Computed values

According to WC, HfWFe2 (P4/mmm) has a density of states within about 0.2 eV of the Fermi level of 0.779 states/eV per atom, a mean Fermi velocity of 3.135 10⁵ m/s, a spin polarisation near the Fermi level of 61.98 % and a largest spin moment on one atom of 1.141 μB.

At the PET-OMat-S (machine-learned potential) level, MnZnCo4S8 (F-43m) shows a formation energy of -0.49 eV per atom.

According to r²SCAN, KMgSb (P4/nmm) has a shear modulus (Hill average) of 16.10 GPa, a Young's modulus (Hill average) of 39.85 GPa, an elastic constant C11 of 59.58 GPa, an elastic constant C12 of 7.33 GPa and an elastic constant C13 of 14.47 GPa.

At the GGA-PBEsol level, Mo4InSe8 (F-43m) (remark: doubtful) shows a density of states within about 0.4 eV of the Fermi level of 0.384 states/eV per atom and a spin polarisation near the Fermi level of -20.61 %.